Task: estimate the DFT-r2SCAN result for a neutral Hᵢ center in RbScCr₂O₈ (C2/m) (cell size N_atoms = 48).
Answer: greatest distance moved by any host atom 0.283 Å